DFT results

BaMg2Au2 (I4/mmm, tetragonal)
functional: DFT (PBEsol)
formation enthalpy: -0.60 eV per atom

Al5GaP5As (Pmm2, orthorhombic), strained +2.25% in shear between [001] and [010]
functional: DFT (PBEsol)
CBM effective mass: 0.32 m_0